A nearest-neighbor Hf_Al–Ti_Al pair in AlN (charge -1, spin 3/2, about C1 symmetry, nucleus: Al with 4 N at 1.82 to 1.91 Å, 3.12 Å from the atom with the most spin) was studied in DD-PBE0 on HSE06 geometries (remark: the ground state is unsure), where its ²⁷Al C_Q equals -3.54 MHz and its N↑ − N↓ in the atom's Voronoi cell equals 0.018 electrons. A nearest-neighbor C_O–La_Al pair in alpha-Al₂O₃ (charge -1, spin 1/2, about C1 symmetry, nucleus: Al with 5 O at 1.84 to 2.07 Å and 1 C at 1.91 Å, 1.91 Å from the atom with the most spin) was studied in PBEsol on HSE06 geometries, where its ²⁷Al C_Q equals -13.5 MHz and its N↑ − N↓ in the atom's Voronoi cell equals 0.011 electrons.